Within DFT (r2SCAN), Si substituting for Al (7-fold site) in SrCu2Al3 (Cmcm) (1 in 12) is found to have a DOS within ~0.4 eV of E_F of 0.206 states/eV per atom.